{"formula": "isolated slab with 5 metal-atom layers built from bulk P42/nmc ZrO2 in the (101) orientation", "case": "Miller indices referred to a 3.6 × 3.6 × 5.2 Å cell, 4 H2O adsorbed per 45 Å² surface cell on each side", "xc": "r²SCAN+rVV10", "remark": "not checked against measurements; sensitive to the arrangement of H; the k-mesh can miss a band edge", "electron affinity (from the bulk band edge, mean of both faces) [eV]": 1.28}
{"formula": "a free-standing (011) film of 8 cation layers cut from polar orthorhombic (Pca21) Hf0.5Zr0.5O2", "case": "polar axis c, Hf and Zr in alternate planes, 1×2 cell, with 1 × (F⁻ added on the positive face and O replaced by F on the negative face) per 75 Å² cell", "xc": "one-shot HSE06 on r²SCAN+rVV10 orbitals and geometries", "remark": "not checked against measurements; the k-mesh can miss a band edge", "electron affinity (from the bulk band edge, polarization's positive face) [eV]": 2.24, "electron affinity (from the bulk band edge, polarization's negative face) [eV]": 2.45}
{"formula": "vacuum-separated HfO2 (011) slab containing 3 cation layers and constructed from the monoclinic structure (space group P21/c)", "case": "pristine surface", "xc": "r²SCAN+rVV10", "remark": "not checked against measurements; the k-mesh can miss a band edge", "electron affinity (from the bulk band edge, face with the higher vacuum level) [eV]": 2.65, "electron affinity (from the bulk band edge, face with the lower vacuum level) [eV]": 2.00}
{"formula": "a free-standing (101) film of 6 cation layers cut from rutile (P42/mnm) TiO2", "case": "bare", "xc": "one-shot HSE06 on r²SCAN+rVV10 orbitals and geometries", "remark": "not checked against measurements; one-shot gaps come out too wide in this compound; the k-mesh can miss a band edge", "electron affinity (from the bulk band edge, mean of both faces) [eV]": 3.77}